First-principles data

## clean Ru(0001) surface versus an a-Al2O3 surface with 7.2 OH groups per nm², initial uptake of bis(ethylcyclopentadienyl)ruthenium after the inhibitor butanal (100 Pa; a full layer wherever it stays), precursor pressure of 10 Pa
transition-state theory on optB88-vdW//r²SCAN+rVV10 (no better than guessing on published processes) results
remark: r2SCAN+rVV10 missed its lab check on sticking probabilities; first steps on ideal surfaces, not a film's selectivity; one patch of a glass that a learned potential made; the slab has a lower form; this approach missed its lab check on selectivity; uptake on Al2O3 is rough; uptake on Ru(0001) is rough
decadic logarithm of the uptake rate ratio r(Ru(0001))/r(Al2O3) at 250 °C: 2.2
decadic logarithm of the uptake rate ratio r(Ru(0001))/r(Al2O3) at 350 °C: 2.0